Calculated properties

PBEsol on HSE06 geometries gives a nearest-neighbor W_Hf–La_Hf pair in monoclinic hafnium oxide (charge 0, spin 1/2, about C1 symmetry, nucleus: W with 7 O at 1.92 to 2.23 Å, part of the defect and with the most spin) (remark: transition-metal guests' couplings missed their lab check; much of the isotropic part may be the PAW potential's error; the PAW potential made test molecules' isotropic parts too large; the orbital term is left out, and may be large; the isotropic part lacks core polarization) an isotropic ¹⁸³W hyperfine coupling a of -114 MHz. PBEsol ΔSCF on r²SCAN+rVV10 geometries gives an F atom (bonded to C; one of 3 alike) of intact adsorbed CF3COOH on bare monoclinic ZrO2(-111) (coverage 0.75 per nm²) (remark: its lab check passed, but had no case like this; at best metastable, as a reacted form is lower; a bond of the surface opens) a core-level F 1s binding energy (from the vacuum level of the adsorbate-free surface, calibrated to one measured line) of 692.75 eV. non-spin-polarized r²SCAN+rVV10//rev-vdW-DF2 in VASP gives the reaction Al(CH3CH(CH2)CH3)* → Al* + CH3CH(CH2)CH3* on η2-CuAl(001) (remark: the same calculation in rev-vdW-DF2 missed its lab check; these minima needn't be the lowest) a forward barrier from the local minimum just before the transition state of 0.193 eV and a reverse barrier from the local minimum just after the transition state of -0.033 eV. ωB97M-V/SMD//B3LYP-D4 predicts that INT2 of the aqueous Br2 oxidation of the In-P bond in the In(OH)2(H2O)-PH2 cluster model of InP (3 further explicit waters, etchant at 1 mol/L, multistep oxidation; at this point: with the bond whole and no new group other than water on the metal after the oxidant has split) has a In-P Wiberg bond order (bond to the leaving group) of 0.35, an intrinsic atomic orbital charge on the central In of 1.47 e and an intrinsic atomic orbital charge on the leaving P of 0.33 e. r2SCAN predicts that an O atom (bonded to 1 In, 1 Ga and 1 Zn; 2.75 Å from the defect) at an O vacancy holding one H (charge +1; as H on metal; the missing O was bonded to 2 In, 1 Ga and 1 Zn; nearest metals In at 2.0 Å, In at 2.1 Å, Ga at 2.7 Å, Zn at 2.9 Å and Zn at 3.0 Å) in amorphous In-Ga-Zn oxide (In:Ga:Zn = 3:2:1) (remark: such values missed their lab check; a learned potential made the glass) has a quadrupole coupling C_Q of ¹⁷O of 4.59 MHz and a field-gradient asymmetry η of 0.10. r²SCAN-D4//ωB97X-D3(BJ) predicts that gas-phase protolytic ligand exchange between NbBr5 and (CH3)2NNH2 forming Nb(CH3N(CH3)NH)Br4 and HBr (remark: the same calculation in ωB97M-V missed its lab check on transition metals' reaction enthalpies) has a reaction enthalpy at 298 K of -27.6 kJ/mol. ωB97X-D3(BJ) gives the product complex of the gas-phase ligand exchange Rh(Me-amd)(CO)2 + GeH4 → RhH(CO)2 + GeH3N(C(CH3)(NCH3))(CH3) (singlet; Me-amd: N,N'-dimethylacetamidinate) a Rh-N distance (bond that the reaction breaks) of 2.11 Å, a Rh-N Mayer bond order (bond that the reaction breaks) of 0.33, a Ge-H distance (bond that the reaction breaks) of 3.62 Å, a Ge-H Mayer bond order (bond that the reaction breaks) of 0.00, a Rh-H distance (bond that the reaction forms) of 1.63 Å and a Rh-H Mayer bond order (bond that the reaction forms) of 0.84. DLPNO-CCSD(T)/CBS//B3LYP-D4 plus ωB97M-V/SMD solvation gives the aqueous reaction H3PO4 + H4O7Si4 (SMILES O[Si]12O[SiH]3O[SiH](O[SiH](O3)O1)O2) → H7O11PSi4 (SMILES O=P(O)(O)O[Si]1(O)O[SiH]2O[SiH](O)O[SiH](O2)O1) (undissociated molecules at 1 mol/L in pure water, no explicit solvent) (remark: checked against only a few measurements) a Gibbs energy of reaction at 25 °C of -52.6 kJ/mol. r2SCAN gives an Be atom occupying an Ta site in amorphous Ta50Si20N30 (mean over sites) (remark: a learned potential made the glass) a magnetic moment of Be of 0 μB and a distance from Be to its nearest atom of 1.65 Å. r2SCAN gives substitutional Mn on the Ga site at the As-core undissociated 60° dislocation in gallium arsenide (space group F-43m) (Burgers vector 1/2⟨110⟩, line along ⟨110⟩, glide plane (111), core structure: glide set, with a 5/7 ring and a single period, one defect per 16.0 Å of line) a distance from Mn to its nearest atom (in the bulk, charge -1) of 2.49 Å, a Löwdin charge of Mn (in the bulk, charge -1) of 1.06 e and a Hirshfeld moment of Mn (in the bulk, charge -1) of 4.35 μB. transition-state theory on PBEsol with r²SCAN+rVV10's prefactor gives one adsorbed palladium atom at a step with a triangular microfacet (B type) on the (0001) surface of zinc (remark: the same calculation in r2SCAN+rVV10 missed its lab check on barriers; the adatom is metastable, as it's lower once it enters or rearranges the surface; the prefactor is assumed, and may be tenfold off) a rate per path of hopping on the terrace (25 °C) of 3.9e+08 s⁻¹, a rate per path of hopping on the terrace (100 °C) of 2.1e+09 s⁻¹, a rate per path of hopping on the terrace (250 °C) of 1.4e+10 s⁻¹ and a rate per path of hopping on the terrace (400 °C) of 4.2e+10 s⁻¹. r2SCAN gives an O atom (bonded to 1 In and 2 Zn; to 1 In and 3 Zn without the defect; 3.58 Å from the defect) at interstitial H (charge +1; as a hydroxyl; nearest metals In at 2.6 Å, In at 2.7 Å, In at 3.0 Å, In at 3.1 Å and In at 3.1 Å) in a-In-Zn-O (cation ratio In:Zn = 2:1) (remark: such values missed their lab check; a learned potential made the glass; includes a lasting rearrangement of the glass) a quadrupole coupling C_Q of ¹⁷O of 3.28 MHz and a field-gradient asymmetry η of 0.57. LAK on r²SCAN geometries gives an O atom (bonded to 3 In at 2.01 to 2.11 Å) in amorphous mixed oxide of indium, gallium and zinc in the atomic proportions 10:1:1 (defect-free, quenched sample 7) (remark: such values missed their lab check; a learned potential made the glass) a quadrupole coupling C_Q of ¹⁷O of -1.83 MHz. r²SCAN+rVV10 on rev-vdW-DF2 geometries predicts that an ordered monolayer of the phosphonic acid C4H11O3P (R-PO(OH)2 → RPO3* + H2, R = butyl) on (111) face of bare aluminum (4.15 molecules per nm², 2 per cell) (remark: this kind of calculation missed its lab check; such changes were mostly too negative; a thicker slab binds a little more weakly) has a change in work function on coating of -1.22 eV. PBEsol predicts that ruthenium (space group Fm-3m) (in hydrostatic tension) (remark: past the first instability in r2SCAN) has a hydrostatic tensile stress (at 4% mean linear strain) of 30.1 GPa, a hydrostatic tensile stress (at 6% mean linear strain) of 38.9 GPa, a hydrostatic tensile stress (at 8% mean linear strain) of 44.7 GPa, a hydrostatic tensile stress (at 10% mean linear strain) of 48.2 GPa, a hydrostatic tensile stress (at 12% mean linear strain) of 49.9 GPa and a hydrostatic tensile stress (at 14% mean linear strain) of 50.3 GPa. r2SCAN predicts that an O atom (bonded to 3 Ga and 1 Zn; 3.47 Å from the defect) at interstitial H (charge -1; as a hydroxyl; nearest metals Ga at 2.4 Å, In at 2.4 Å, Ga at 2.5 Å, Zn at 2.6 Å and Ga at 2.7 Å) in amorphous mixed oxide of indium, gallium and zinc in the atomic proportions 1:4:1 (remark: not checked against measurements; a learned potential made the glass; metals trap two of the electrons, and in HSE06 such forms are almost never as stable as charge +1; without the cell's charged background, about 0.2 eV higher per unit of positive charge; with the core hole its sign may differ) has an initial-state O 1s binding-energy shift (relative to its element's mean in the defect-free film) of 0.01 eV and an initial-state O 1s binding-energy shift (relative to the same atom without the defect) of -0.65 eV. rev-vdW-DF2//r²SCAN+rVV10 predicts that TaCl5/r-TiO2(110) (clean) (coverage 0.87 per nm², intact) (remark: not checked against measurements; depends on the slab's thickness; at best metastable, as a reacted form is lower in r2SCAN+rVV10) has an adsorption energy (negative if bound) of -0.70 eV. RPBE on r²SCAN geometries gives Sb diffusing by the vacancy mechanism in AlIr (space group Pm-3m) (on Ir's site, paired with a vacancy of Ir) (remark: not checked against measurements; may not be converged with the cell's size) a solute-vacancy binding energy (positive if they attract) of 0.26 eV. binary-encounter-Bethe (BEB) theory on G0W0 levels//ωB97X-D3(BJ) gives gaseous La(NH2)3 (name: triamidolanthanum) (remark: not checked against measurements) a total electron-impact ionization cross section at 70 eV of 15.7 Å², a total electron-impact ionization cross section at 100 eV of 15.1 Å², a total electron-impact ionization cross section at 200 eV of 11.9 Å², a total electron-impact ionization cross section at 500 eV of 6.90 Å² and a total electron-impact ionization cross section at 1000 eV of 4.16 Å². RPBE on rescaled r²SCAN geometries gives a freestanding NW (wire axis ∥ [0001], D = 0.65 nm) of rhenium (space group P6_3/mmc) (10 atoms per repeat) (remark: this method missed its lab check on elements' work functions) a work function of 4.17 eV. HSE06 gives Ca_Al in luzonite Ga0.75Al0.25As (space group P-43m) (an ordered alloy, with the pure elements as reservoirs) (remark: not checked against measurements) a formation energy with Fermi level in mid gap of 0.89 eV, a most stable charge with Fermi level in mid gap of -1 e and a formation energy with Fermi level at valence band top (charge -1) of 1.73 eV. ωB97M-V/SMD//B3LYP-D4 gives the first intermediate in the cleavage of the Ta–O bond of the Ta2O5 cluster model TaO(OH)2-OTaO(OH)2 by HF2⁻ in water (no further explicit waters, etchant at 1 mol/L, a path on which the metal first binds the new group; at this point: with the bond whole and a new group other than water on the metal) a Ta-O Wiberg bond order (bond to the leaving group) of 0.76, an intrinsic atomic orbital charge on the central Ta of 2.00 e, an intrinsic atomic orbital charge on the leaving O of -0.83 e and a Ta-F Wiberg bond order (new bond) of 0.65. ωB97M-V//ωB97X-D3(BJ) gives the gas-phase dissociation Zr(NHtBu)(OMe)3⁺ → Zr(NHtBu)(OMe)2⁺ (rearranged) + OCH3 (remark: not checked against measurements) a dissociation energy at 0 K of 2.99 eV. ωB97M-V/C-PCM//B3LYP-D4 gives the aqueous-phase peracetic acid oxidation of the Si-Ge bond in a SiF3-Ge(SiH3)3 cluster representing SiGe (3 further explicit waters, etchant at 1 mol/L, multistep oxidation) (remark: this method missed its lab check) a Gibbs energy of the reactant complex relative to the separated reactants (25 °C) of 29.8 kJ/mol, a Gibbs energy of the first transition state relative to the separated reactants (Si-O forms and H transfer, 25 °C) of 42.0 kJ/mol, a Gibbs energy of the first intermediate relative to the separated reactants (adduct, 25 °C) of 34.6 kJ/mol, a Gibbs energy of the second transition state relative to the separated reactants (Si-O forms, 25 °C) of 59.8 kJ/mol, a Gibbs energy of the second intermediate relative to the separated reactants (adduct, 25 °C) of 38.6 kJ/mol and a Gibbs energy of the third transition state relative to the separated reactants (Ge-O forms, Si-Ge breaks and O-O breaks, 25 °C) of 63.5 kJ/mol.